Computed values

SiO2/Si0.75Ge0.25(001) interface with the Si0.75Ge0.25 strained to Si, Si dangling bond (backed by two Si and one Ge, a centre of the Pb family) near the interface, 0.9 Å into the Si0.75Ge0.25 from interface 1, total charge 0, reaction: Si-H → H in one of that atom's back bonds
functional: DFT-r2SCAN
remark: one path at one site in one model; only H's modes are counted, with one too many at the saddle; the same calculation in HSE06 missed its lab check
zero-point energy correction to the forward activation energy, with hydrogen: 0.000 eV
zero-point energy contribution to the forward reaction barrier for deuterium: 0.000 eV
ΔZPE‡_rev (H): -0.008 eV
zero-point energy correction to the reverse barrier for deuterium: -0.006 eV
reaction ZPE change, products minus reactants, with ¹H: 0.008 eV
change in reaction energy due to zero-point energy, deuterated: 0.006 eV

an O vacancy near the interface of amorphous HfO2 on amorphous In3GaZn2O8, 5.1 Å into the amorphous HfO2 from interface 1, total charge +2, reaction: H in the O vacancy + H on a nearby anion → the vacancy + H2
functional: DFT-r2SCAN
remark: one path at one site in one model; the reactants have a lower arrangement; only H's modes are counted; not checked against measurements
zero-point energy correction to the forward activation energy, with hydrogen: -0.128 eV
zero-point energy contribution to the forward reaction barrier for deuterium: -0.091 eV
ΔZPE‡_rev (H): -0.073 eV
zero-point energy correction to the reverse barrier for deuterium: -0.051 eV
reaction ZPE change, products minus reactants, with ¹H: -0.056 eV
change in reaction energy due to zero-point energy, deuterated: -0.039 eV

O vacancy near the interface of SiO2 on the polar faces of 4H-SiC, 0.4 Å into the amorphous SiO2 from interface 2, the C face, (000-1), of 4H-SiC against SiO2, total charge 0, reaction: Si-C + H2O → Si-OH + H-C
functional: DFT-r2SCAN
remark: one path at one site in one model; only H's modes are counted, with one too many at the saddle; not checked against measurements
zero-point energy correction to the forward activation energy, with hydrogen: 0.003 eV
zero-point energy contribution to the forward reaction barrier for deuterium: 0.002 eV
ΔZPE‡_rev (H): 0.027 eV
zero-point energy correction to the reverse barrier for deuterium: 0.019 eV
reaction ZPE change, products minus reactants, with ¹H: -0.024 eV
change in reaction energy due to zero-point energy, deuterated: -0.017 eV

a regular O atom near the interface of amorphous SiO2 on amorphous InGaZnO4, 0.3 Å into the amorphous SiO2 from interface 1, total charge +1, reaction: O-H → H on another O, sought towards the channel's middle
functional: DFT-r2SCAN
remark: one path at one site in one model; only H's modes are counted, with one too many at the saddle; not checked against measurements
zero-point energy correction to the forward activation energy, with hydrogen: -0.013 eV
zero-point energy contribution to the forward reaction barrier for deuterium: -0.009 eV
ΔZPE‡_rev (H): -0.012 eV
zero-point energy correction to the reverse barrier for deuterium: -0.008 eV
reaction ZPE change, products minus reactants, with ¹H: -0.001 eV
change in reaction energy due to zero-point energy, deuterated: -0.001 eV

O vacancy near the interface of a HfO2 and SiO2 bilayer on Si(001), HfO2 outermost, 2.6 Å into the amorphous SiO2 from interface 1, the upper (001) face of Si against SiO2, total charge 0, reaction: among the atoms of Si-Si + HF, a step that breaks F-H and forms Hf-O, O-Hf, Si-H and Si-F
functional: DFT-r2SCAN
remark: one path at one site in one model; a more direct path may be much lower; the reactants have a lower arrangement; only H's modes are counted; not checked against measurements
zero-point energy correction to the forward activation energy, with hydrogen: -0.150 eV
zero-point energy contribution to the forward reaction barrier for deuterium: -0.106 eV
ΔZPE‡_rev (H): -0.123 eV
zero-point energy correction to the reverse barrier for deuterium: -0.087 eV
reaction ZPE change, products minus reactants, with ¹H: -0.028 eV
change in reaction energy due to zero-point energy, deuterated: -0.020 eV

N dangling bond (backed by two Si) near the interface of Si4O5N2 on Si(001), 4.6 Å into the amorphous Si4O5N2 from interface 2, total charge +1, reaction: N-H + H on an anion → bare N + H2
functional: DFT-r2SCAN
remark: one path at one site in one model; only H's modes are counted; not checked against measurements
zero-point energy correction to the forward activation energy, with hydrogen: -0.325 eV
zero-point energy contribution to the forward reaction barrier for deuterium: -0.230 eV
ΔZPE‡_rev (H): -0.038 eV
zero-point energy correction to the reverse barrier for deuterium: -0.027 eV
reaction ZPE change, products minus reactants, with ¹H: -0.287 eV
change in reaction energy due to zero-point energy, deuterated: -0.203 eV